Calculated properties

gaseous MoCp(OMe)2⁺, cation of: (cyclopentadienyl)dimethoxomolybdenum by ωB97M-V//ωB97X-D3(BJ) => 2S+1 (ground state) 1